Q: What does PET-OMAD-S (machine-learned potential) give for Ga2InPSbAs (space group P1, triclinic)?
A: The energy of mixing ΔE_mix (reference states: InGa2PAs2 and InGa2PSb2, both in space group Imm2) is 7.769 meV atom⁻¹.